{"compound": "Mg_W in free-standing monolayer 2H-WSe₂", "method": "rev-vdW-DF2", "remark": "a lower bound, as the guest's own compounds aren't counted; not checked against measurements", "formation energy when neutral (W-rich, with Mg from hcp Mg) [eV]": 2.44, "formation energy when neutral (Se-rich, with Mg from hcp Mg) [eV]": 0.96}
{"compound": "Nb on S's site in free-standing monolayer 2H-WS2", "method": "HSE", "remark": "not checked against measurements", "formation energy when neutral (from bcc Nb and α-S) [eV]": 4.42}